Simulation summary

Formula  Symmetry  System  Method  Remark  Result
AgAlSiTe₄  I-4  -  HSE06 + SOC  -  undoped carriers of each sign (900 K) 3.5e+15 per cm³
Zn₂GeSiAs₄  I-42m  -  r2SCAN  without LO-TO splitting  top optical phonon 401 cm-1
RbNdO₂  R-3m  hole carriers  HSE06  -  Seebeck coefficient at 900 K (doping 1e+18 per cm³) 926 μV/K; Seebeck coefficient at 900 K (doping 1e+19 per cm³) 728 μV/K; Seebeck coefficient at 900 K (doping 1e+20 per cm³) 530 μV/K; Seebeck coefficient at 900 K (doping 1e+21 per cm³) 332 μV/K
AgV(SO₄)₂  R-3  -  r2SCAN+U and HSE06  -  strongest infrared line 1015 cm-1; strongest infrared line's intensity 5199 km/mol; total infrared intensity 10040 km/mol; highest polar longitudinal frequency 1267 cm-1
In₂Ga₄O₉  P-3c1  -  r2SCAN  -  rms displacement at 298 K (In, c) 0.064 Å; rms displacement at 298 K (In, perpendicular to c) 0.060 Å; rms displacement at 298 K (Ga, c) 0.067 Å; rms displacement at 298 K (Ga, perpendicular to c) 0.061 Å; rms displacement at 298 K (O, c) 0.075 Å; rms displacement at 298 K (O, perpendicular to c) 0.067 Å
CuNb₃O₈  P2₁/c  hole carriers  HSE06 + SOC  The holes are so heavy that they may hop rather than move in bands, which the calculation assumes  Seebeck coefficient at 600 K (doping 1e+18 per cm³) 793 μV/K; Seebeck coefficient at 600 K (doping 1e+19 per cm³) 594 μV/K; Seebeck coefficient at 600 K (doping 1e+20 per cm³) 396 μV/K; Seebeck coefficient at 600 K (doping 1e+21 per cm³) 196 μV/K
Ca₃CrN₄  Pnma  electron carriers  r2SCAN + SOC  -  Seebeck coefficient at 300 K (doping 1e+18 per cm³) -579 μV/K; Seebeck coefficient at 300 K (doping 1e+19 per cm³) -381 μV/K; Seebeck coefficient at 300 K (doping 1e+20 per cm³) -191 μV/K; Seebeck coefficient at 300 K (doping 1e+21 per cm³) -60 μV/K
ordered BiTe₀.₅S₂.₅  Cmcm  -  HSE06 + SOC  -  undoped Seebeck coefficient with scattering by density of states (300 K) -727 μV/K; undoped Seebeck coefficient with scattering by density of states (600 K) -502 μV/K; undoped Seebeck coefficient with scattering by density of states (900 K) -368 μV/K
LaInOSe₂  P4/nmm  hole carriers  r2SCAN + SOC  The undoped crystal's own electrons and holes change the coefficient by 10 μV/K or more up to 10¹⁸ per cm³ at 900 K, and the second set's often at heavier doping and lower temperature too. Those values hang on the gap, and on giving electrons and holes the same relaxation time. r2SCAN usually makes a gap too narrow. HSE06 gives these bands a gap of 1.59 eV  highest power factor over relaxation time (with a coefficient of at least 100 microvolt per K, 300 K) 3.2 ×10¹⁰ W/(m K² s)
Ga₅P₃Se₃  Pmm2  -  r2SCAN  -  isochoric specific heat at 298 K 0.365 J/(g K)
monoclinic potassium tetrafluoroargentate(II)  -  -  r2SCAN  -  rms displacement at 298 K (F, a) 0.143 Å; rms displacement at 298 K (F, b) 0.135 Å; rms displacement at 298 K (F, c) 0.139 Å
CaAl2Si2  P-3m1  holes  HSE06 + SOC  -  Seebeck coefficient at 900 K (doping 1e+18 per cm³) -51 μV/K; Seebeck coefficient at 900 K (doping 1e+19 per cm³) -48 μV/K; Seebeck coefficient at 900 K (doping 1e+20 per cm³) -14 μV/K; Seebeck coefficient at 900 K (doping 1e+21 per cm³) 73 μV/K
CaAg2TiS4  I-42m  -  r2SCAN  -  electronic permittivity 6.45; ionic permittivity 3.83; refractive index 2.54; birefringence 0.115; reflectance below the gap 0.189; electronic polarisability 29.9 Å³ per formula unit
NaCuO₂ (sodium cuprate(III))  C2/m  600 K  r2SCAN  -  cubic forces at classical thermal displacements percent of harmonic 23; four phonon percent of heat carrying phonons scattering 25; tunnelling percent of conductivity 5
MgBe₂Se₃  Cc  -  r2SCAN  -  electronic permittivity 5.15; ionic permittivity 2.57; refractive index 2.27; birefringence 0.007; reflectance below the gap 0.151; electronic polarisability 16.6 Å³ per formula unit
cubic silver orthomolybdate  -  electron carriers  HSE06 + SOC  -  highest power factor over relaxation time (300 K) 11 ×10¹⁰ W/(m K² s); highest power factor over relaxation time (600 K) 21 ×10¹⁰ W/(m K² s); highest power factor over relaxation time (900 K) 29 ×10¹⁰ W/(m K² s)
LaMoO₄F (lanthanum fluoride molybdate)  C2/m  -  r2SCAN  without LO-TO splitting  top optical phonon 956 cm-1
α-FASI  Amm2  -  r2SCAN  -  powder d 65.8 pm/V; largest d with pump and harmonic polarised alike 84.5 pm/V; Miller ratio 0.408 pm/V
La₁₂Ni₆Si  Im-3  -  r2SCAN  -  highest phonon energy 20 meV
CuScOSe  P4/nmm  -  r2SCAN  -  highest phonon frequency 642 cm-1; highest longitudinal phonon frequency at gamma 612 cm-1; mean phonon frequency 232 cm-1; Debye temperature of the mean phonon frequency 445 K; widest phonon gap 0 cm-1; zero point energy 43.1 meV/atom
MgSn₂O₃  Pnma  -  r2SCAN + SOC  -  undoped conductivity over relaxation time (600 K) 3.1e-05 ×10¹⁸ per Ω m s; undoped conductivity over relaxation time (900 K) 0.0032 ×10¹⁸ per Ω m s
BaY₂ZnO₅  Pnma  -  r2SCAN  -  energy of formation -3.16 eV/atom
Ba₃Si₂B₆O₁₆  P-1  600 K  r2SCAN  -  cubic forces at classical thermal displacements percent of harmonic 17; four phonon percent of heat carrying phonons scattering 17; tunnelling percent of conductivity 33
Sr₂LaF₇  P3m1  -  r2SCAN  -  powder d 0.27 pm/V; largest d with pump and harmonic polarised alike 0.39 pm/V; Miller ratio 0.093 pm/V